nickel monosilicide (NiSi) (No. 59) (under uniaxial strain of +2.4% in the [010] direction, other dimensions fixed) was studied in r²SCAN, where its mean density of states in a window of roughly ±0.2 eV centred on E<sub>F</sub> equals 0.262 states/eV per atom, its mean Fermi velocity ⟨v<sub>F</sub>⟩ equals 5.947 10⁵ m/s, its strain energy per atom equals 4.850 meV/atom and its tension-positive uniaxial stress equals 5.785 GPa.